First-principles data

HISS run on ordered MgSe₀.₅Te₀.₅(110) slab in No. 122, thickness t = 13.1 Å finished: E_vac − E_VBM = 6.79 eV
PBEsol run on V3Mo2Ru in P4/mmm, (110) surface, 6.4 Å film finished: N(E) within ~0.2 eV of E_F = 1.151 states/eV per atom
RPA@PBEsol run on V₃Se₄ in No. 12 (remark: doubtful: it includes the strain energy of another functional's geometry) finished: E_f = -0.88 eV/atom
PBEsol run on Cs4CaF5 in I4/m, (001) surface, 9.0 Å film finished: surface energy σ = 0.19 J m⁻²
HSE06 run on Hf₂Nb₃TiC₆(100) slab in No. 12, thickness t = 4.8 Å finished: calculated electronic band gap = 0.00 eV
r²SCAN+rVV10 run on PtTe in No. 166, germanium dopant on a tellurium site (GeTe), substituted fraction x = 1/14 finished: N(E) within ~0.4 eV of E_F = 0.424 states/eV per atom
r²SCAN run on β-magnesium molybdate, silver dopant on a molybdenum site (AgMo) (site 1 of 2), substituted fraction x = 1/4 finished: net μ_spin per cell = 3 μ_B, largest single-site spin moment (m_max) = 0.802 μ_B
LDA run on Ba₃ScTi₂O₉ in No. 164 finished: N(E) within ~0.4 eV of E_F = 0.547 states/eV per atom, spin polarisation near the Fermi level = -16.74 %, largest single-site spin moment (m_max) = 0.116 μ_B
rev-vdW-DF2 run on ordered Al₀.₅In₀.₂₅Ga₀.₂₅Te₀.₅Se₀.₅ in No. 6 finished: E_f = -0.45 eV/atom
r²SCAN run on Sc₃Cu₄Si₂(101̄0) slab in No. 189, thickness t = 5.5 Å finished: mean distance to the closest neighbouring atom = 2.514 Å, height difference between the highest and lowest nuclei in the film = 4.446 Å, minimum atomic pair distance r_min = 2.445 Å
RS-DDH run on H2MnAsO5 in C2/c, neutral As vacancy, 36-atom cell (remark: not the ground state; doubtful) finished: calculated largest E_g near the Fermi energy = 3.203 eV, calculated ε(lowest unoccupied) − ε(highest occupied) = 3.203 eV, net μ_spin per cell = 11 μ_B, largest single-site spin moment (m_max) = 3.169 μ_B
MVS run on Li₇TaO₆ in No. 146, silicon dopant on a lithium site (SiLi) (site 3 of 3), with 3.57% silicon (remark: doubtful: differences from other cells or methods may come from unequal k-meshes, smearings or other settings) finished: largest single-site spin moment (m_max) = 0.637 μ_B
PBEsol run on chromia, film, in (010) orientation,, t ≈ 8 Å, outermost Cr atoms replaced with Mn finished: work function φ = 4.27 eV
PBEsol run on ordered In₀.₂₅Ga₀.₇₅P₀.₂₅As₀.₇₅ in No. 25, neutral gallium vacancy (VGa) (next to 4 As), relative to the pure elements, supercell of 32 atoms finished: formation enthalpy = 3.29 eV
LDA run on ordered SnTe₀.₇₅Se₀.₂₅ in No. 221 (remark: doubtful: the cell and its end members may not have kept one structure) finished: energy of mixing ΔE_mix (reference states: SnTe and SnSe, both in space group Fm3̄m) = 22.06 meV/atom
PBEsol run on chalcostibite CuSbS2 in Pnma, Ag substituting for Sb, 1 in 8 finished: substitution energy E_sub = 1.08 eV